Simulation summary

orthorhombic Ag3Br3F [Cmcm, no. 63] was studied in r²SCAN+rVV10, where its formation energy equals -0.60 eV/atom.
Within DFT-r2SCAN, LaY3B24 [P4/mmm] is found to have a formation energy of -0.50 eV/atom.
Within r²SCAN+U, orthorhombic Mn2O3Br [Pnma, no. 62] is found to have a formation energy of -1.55 eV/atom.
Within DFT-r2SCAN, monoclinic Y3Ni2Ga4 [C2/m, no. 12] is found to have a formation energy of -0.68 eV/atom.
CaScMo2O8 [I-4] was studied in r²SCAN+U, where its formation energy equals -2.68 eV/atom.
Within DFT-r2SCAN, orthorhombic Mg5Sb [Cmmm, no. 65] is found to have a formation energy of -0.11 eV/atom.
Within DFT-r2SCAN, hexagonal Ca3AuAl3Sn2 [P-62m, no. 189] is found to have a formation energy of -0.62 eV/atom.
Within DFT-r2SCAN, rhombohedral CsBe2AcF8 [R-3, no. 148] is found to have a formation energy of -3.75 eV/atom.
Within DFT-r2SCAN, monoclinic Y4In5Ga2 [P2/m, no. 10] is found to have a formation energy of -0.59 eV/atom.
triclinic C8H12N2O5 [P-1, no. 2] was studied in r²SCAN+rVV10, where its formation energy equals -0.47 eV/atom.
trigonal CaLaCu2Ga2 [P-3m1, no. 164] was studied in DFT-r2SCAN, where its formation energy equals -0.41 eV/atom.
Within DFT-r2SCAN, Y13Sc3 [Amm2] is found to have a formation energy of 0.03 eV/atom.